DFT results

compound & case & method & remark & lg(A/s⁻¹) for the forward reaction of the adsorbed reactant, T = 250 °C & log10 of the first-order rate constant for reaction of the adsorbed species, in s⁻¹, at 250 °C \\
\hline
amorphous Al2O3 with 7.2 OH per nm² & reaction Mo(CO)6 → Mo(CO)5* + CO at a full inhibitor layer of butylphosphonic acid (bound by BuPO3H2 + OH* → PC4H10O3* + H2O; 5.4 per nm²), 1.11 nm² cell, gas at 10 Pa & transition-state theory on r2SCAN+rVV10 & not checked against measurements; a structure isn't fully relaxed; from a constrained structure, not a true saddle; one patch of a glass that a learned potential made; the reference layer relaxed to a lower form; the slab has a lower form; with estimated vibrations & 12.3 & -104.0 \\
bare TiN(100) & reaction Mo(PhEt)2 → C16H19Mo* + H* (by C-H scission, on the surface's metal atoms; Mo(PhEt)2 = bis(ethylbenzene)molybdenum) at a full inhibitor layer of butanethiol (bound by BuSH → C4H9S* + ½ H2; 5.6 per nm²), less one molecule per cell,, 1.78 nm² cell, gas at 10 Pa & transition-state theory on r2SCAN+rVV10 & not checked against measurements; a structure isn't fully relaxed; from a constrained structure, not a true saddle; its electronic state is in doubt; the reference layer relaxed to a lower form; with estimated vibrations & 12.8 & -19.7 \\